Computed values

## rock-salt CaSe (Fm-3m)
LDA results
Hill-averaged Poisson ratio: 0.230
speed of sound (longitudinal, polycrystalline): 5.162 km/s
shear sound speed (polycrystalline): 3.057 km/s
θD^el: 347.8 K

## trigonal MgCdSnS3 (P3m1, trigonal), +1% biaxial strain in the (11-20) plane, other dimensions held
HSE06 results
calculated band gap Eg: 1.28 eV

## Ba3Bi2 (P-3m1)
PBEsol+D3(BJ) results
cell volume per atom: 42.4 A^3/atom

## orthorhombic Hf3TiC4 (Cmmm, orthorhombic)
MACE-MPA-0 (machine-learned potential) results
remark: without LO-TO splitting
highest phonon wavenumber at q = 0 (without LO–TO splitting): 729 cm⁻¹